Calculations on Hf2N (space group Pnnm) (face: (1 1 1), rich: N) with r2SCAN yield a surface formation energy of the most stable termination of the (111) facet at the upper limit of the nitrogen chemical potential of 2.01 J m-2 and a work function of the most stable (111) termination in the N-rich limit of 4.20 eV.